DFT results

| formula | system | theory | site spin magnetisation (Voronoi-cell integration) [electrons] |
|---|---|---|---|
| monoclinic Ga2O3 | Os_Ga defect, charge +1, spin 1, on the Ga site with 6 O at a mean 2.00 Å, about Cs symmetry, nucleus: Os with 6 O at 1.96 to 2.06 Å, part of the defect and with the most spin | r²SCAN on HSE06 geometries | 1.442 |